Simulation summary

interstitial O near the interface of amorphous SiO2 on amorphous InGaZnO4 (1.6 Å into the amorphous SiO2 from interface 2, bonded to 2 O at charge +2, bonded to 2 Si at charge -2) was studied in HISS (remark: one site in one model; not converged with the cell's size; its depth differs with its charge; the same calculation in HSE06 missed its lab check), where its +1/0 CTL referenced to the VBM of amorphous InGaZnO$_{4}$ equals 0.06 eV.
Within HSE06 hybrid DFT, interstitial O near the interface of amorphous HfO2 on amorphous InGaZnO4 (1.8 Å into the amorphous HfO2 from interface 1, bonded to 3 Hf at charge +2, bonded to 1 Ga + 2 Hf + 1 In at charge -2) (remark: one site in one model; the defect moves or rebonds away from this site; its depth differs with its charge; this method missed its lab check) is found to have a 0/-2 CTL referenced to the VBM of amorphous InGaZnO$_{4}$ of 2.01 eV, a separation between the amorphous InGaZnO$_{4}$ conduction-band edge and the 0/-2 trap level, E$_{C}$ − E$_{t}$ of 0.61 eV, a 0/-2 CTL referenced to the VBM of amorphous HfO$_{2}$ of 1.70 eV and a separation between the amorphous HfO$_{2}$ conduction-band edge and the 0/-2 trap level, E$_{C}$ − E$_{t}$ of 3.85 eV.
Within HISS, H-decorated O vacancy near the interface of amorphous Al$_{2}$O$_{3}$ on amorphous InGaZnO$_{4}$ (5.1 Å into the a-Al$_{2}$O$_{3}$ from interface 2) (remark: one site in one model; a metastable level in HSE06; the passivant doesn't stay bonded at the defect; the same calculation in HSE06 missed its lab check) is found to have a +2/+1 CTL referenced to the VBM of amorphous InGaZnO$_{4}$ of 1.38 eV.